Simulation summary

We ran DFT (LDA) on a substitutional Zn impurity (Zn(Ge)) (site 1 of 2) in Ge in P4₃2₁2 (1-in-48 replacement) and found that its calculated HOMO-LUMO gap is 0.000 eV. When Li₂CuSn₂(1 0 1) surface in I4₁/amd (d_slab = 8.6 Å) is calculated with rev-vdW-DF2 (remark: doubtful: it includes the strain energy of another functional's geometry), the surface energy σ is 0.82 J/m². We ran DFT-HSE06 on K2MoO2S2 in C2/c and found that its a is 11.57 Å, its b-axis length is 7.077 Å, its lattice parameter c is 10.09 Å, its mass density is 2.620 g/cm^3, its average nearest-neighbour interatomic distance is 2.171 Å and its lattice angle β of the conventional cell is 123.9 degrees. We ran DFT-PBEsol on Se substituting for P (site 1 of 2) in AlB3P2As2 in P3m1 (1 in 8) and found that its substitution energy is 1.70 eV.